Computed values

Q: What does HISS give for N_O defect near the interface between amorphous Al2O3 and the amorphous InGa3Zn2O8 beneath it (site with 1 Al, 1 Ga and 1 Zn neighbors in amorphous InGa3Zn2O8, 0.2 Å away from interface 1) (remark: one site in one model; a nearby site is lower; a lower state of another sort isn't counted; includes a wider rearrangement of the stack; not converged with the cell's size; the same calculation in HSE06 missed its lab check)?
A: The effective correlation energy U_eff at charge state +3 is 0.41 eV and the effective correlation energy U_eff at charge state +2 is 0.74 eV.

Q: What does RPBE//rev-vdW-DF2 give for the loss of one H atom from adsorbed CH3CH2OH to the Mo(110) surface, leaving CH3CHOH* and H*, at a N(CH3)2 precoverage of 4.5 per nm² (lateral cell area: 1.12 nm²) (remark: the layer rearranges into a higher form than its reference, and a lower one may exist; the reactant is unbound in this method, so this means little)?
A: The activation barrier relative to the adsorbed reactant is 1.26 eV.

Task: estimate the TASK on r2SCAN+rVV10 geometries result for As-substituted 2H-MoS2 (P63/mmc, 1.56% of S replaced, N_As = 5.8×10²⁰ cm⁻³) (periodically doped bulk layered solid, neutral dopants, cell held at the pristine r2SCAN+rVV10 size and shape, no spin-orbit interaction) (remark: not checked against measurements).
Answer: hole Fermi energy (E_v − E_F) with the acceptors replaced by host atoms and their holes compensated by jellium 0.334 eV

Task: estimate the HSE06 result for the La_Hf–V_O center in ordered Hf0.5Zr0.5O2 (Pc) (polar orthorhombic phase, Hf and Zr in alternate (001) planes, charge 0, spin 1/2, on the O site with 2 Hf and 1 Zr at a mean 2.11 Å, about C1 symmetry, nucleus: Zr with 7 O at 2.04 to 2.27 Å, 3.53 Å from the atom with the most spin).
Answer: e²qQ/h (⁹¹Zr) 21.5 MHz, asymmetry parameter of the electric-field-gradient (EFG) tensor 0.51, integrated spin magnetization in the atom's Voronoi volume 0.007 electrons, l = 0 projected spin population in the atom's PAW sphere 0.002 electrons and d-projected spin magnetization within the atom's PAW sphere 0.004 electrons

Task: estimate the optB88-vdW//rev-vdW-DF2 result for HCl(ad) → Cl(ad) + H(ad) on the Si-terminated Mo3Si(110) slab pre-dosed with 11.8 O per nm² (lateral cell area: 1.35 nm²) (remark: the same calculation in rev-vdW-DF2 missed its lab check on clean surfaces' barriers; the layer has a lower arrangement that the search missed; the surface itself rearranges; the clean surface's value is doubtful).
Answer: change in apparent activation energy relative to the clean surface, both measured from the gas phase 0.62 eV

Task: estimate the HSE06 result for Pt_Al in ordered Sc0.125Al0.875N (Cm) (alloy with ordered site occupancy, 2a crystallographic site with 4 adjacent nitrogen atoms, 1.91 Å away on average) (remark: spin-orbit coupling matters here, and is left out; less sure for a partly filled d or f shell; the host's gap may be too narrow).
Answer: (+2/+1) defect level above the top of the valence band 0.83 eV, (+2/+1) defect level below the bottom of the conduction band 4.51 eV, (+1/0) defect level above the top of the valence band 1.77 eV, (+1/0) defect level below the bottom of the conduction band 3.57 eV, (0/-1) defect level above the top of the valence band 2.74 eV and (0/-1) defect level below the bottom of the conduction band 2.61 eV

Task: estimate the HSE06-D3(BJ)//r2SCAN+rVV10 result for the ligand transfer F* + Zn(CH3)2 → CH3* + ZnF(CH3), which hands CH3 to a top Al atom (originally bonded to 4 F and 2 O) on non-crystalline AlOF (A = 1.39 nm² per surface cell) (remark: not checked against measurements; one site of one small amorphous model; the starting site has a lower form).
Answer: binding energy of the reactant on the surface before reaction (negative if bound) -0.73 eV, ΔE (separated reactants → separated products) 1.06 eV, energy of the adsorbed products relative to the separated reactants, before desorption -0.62 eV and energy of the desorbed gaseous product relative to its adsorbed state 1.68 eV

Q: What does r2SCAN on HSE06 geometries give for the C_O–Zn_Al center in alpha-Al2O3 (R-3c) (charge -1, spin 1, about C1 symmetry, nucleus: O with 3 Al at 1.81 to 1.97 Å and 1 Zn at 2.16 Å, 2.64 Å from the atom with the most spin) (remark: in a test radical the isotropic part was over 25% off the all-electron value)?
A: The ¹⁷O isotropic hyperfine coupling constant is -22.4 MHz and the A_dip(¹⁷O) (A∥ = A_iso + 2A_dip) is -6.27 MHz.

Q: What does HSE06 give for N_O defect near the interface between amorphous SiO2 and the amorphous InGaZnO4 beneath it (mixed Ga/In coordination (1 Ga, 2 In), 1.3 Å inside a-InGaZnO4 from interface 1) (remark: one site in one model; a metastable level; the glass itself may hold the carrier; includes a wider rearrangement of the stack; not converged with the cell's size; this method missed its lab check; includes rebonding)?
A: The optical (vertical) transition level ε_opt(+2→+3) with respect to the valence band maximum of amorphous InGaZnO4 is -0.10 eV, the structural relaxation energy after vertical charging, q = +2 to q = +3 is 1.93 eV and the mass-weighted structural difference between the equilibrium geometries in charge states +3 and +2 is 24.0 amu^½ Å.

Q: What does RPBE//rev-vdW-DF2 give for the reaction Hf(N(CH3)2)3(Cp)* → Hf(cyclo[CCHCHCHCH])(N(CH3)2)3* + H* on Si-terminated HfSi(210) (axes b < c < a)?
A: The TS energy vs. gas-phase reactant is 1.69 eV.

Task: estimate the RPBE//rev-vdW-DF2 result for the reaction CH3F* → CH3* + F* on Al-terminated Ni2Al3(10-11) (remark: not checked against measurements).
Answer: Δ_rE for separately adsorbed species -2.96 eV

Q: What does r2SCAN give for a Ga atom (bonded to 4 O; 3.98 Å from the defect) at interstitial H (charge -1; as H on metal; nearest metals Ga at 1.6 Å, In at 2.1 Å, Zn at 2.9 Å, Zn at 3.4 Å and Zn at 3.4 Å) in amorphous mixed oxide of indium, gallium and zinc in the atomic proportions 1:2:1 (remark: such values missed their lab check; a learned potential made the glass; usually not the lowest form at this charge; includes a lasting rearrangement of the glass)?
A: The ⁷¹Ga quadrupole coupling C_Q (eQV_zz/h) is 13.7 MHz and the EFG tensor asymmetry is 0.28.